Task: estimate the GGA-PBEsol result for a (0 1 0)-oriented N2TaW surface in #36 (8.7 Å thick film).
Answer: computed Eg 0.00 eV

Q: What does LAK give for Sn3S4Se2 in R3?
A: The computed Eg is 1.86 eV.

Task: estimate the HSE result for a (1 0 0)-oriented SbZr2 surface in #139 (10.2 Å thick film).
Answer: computed Eg 0.00 eV

Q: What does N12-SX give for the (100) surface of MgHg4STe4 in I-4m2 (6.8 Å film)?
A: The computed Eg is 1.32 eV.

Q: What does r²SCAN give for a (1 0 1)-oriented Cu4MoPt5 surface in #123 (10.9 Å thick film)?
A: The computed Eg is 0.00 eV.

Task: estimate the HSE result for a (110) film of Sr2MgZn (about 14 Å thick (on the ordered crystal's own axes), with Cd for the outermost Zn).
Answer: computed Eg 0.00 eV

Task: estimate the HSE result for a (11-20)-oriented AgAlCo2 surface in #156 (5.4 Å thick film).
Answer: computed Eg 0.00 eV

Q: What does r2SCAN+SOC give for Co3SiU2 in #194?
A: The computed Eg is 0.00 eV.

Q: What does HSE give for AlSr in #194?
A: The computed Eg is 0.00 eV.

Q: What does HSE give for CdCu2GeSSe3 in #8?
A: The computed Eg is 1.05 eV.

Task: estimate the GGA-PBEsol result for In6Ni3Pd in #156.
Answer: computed Eg 0.00 eV

Task: estimate the r²SCAN result for CdCu2GeTe4 in #5.
Answer: computed Eg 0.00 eV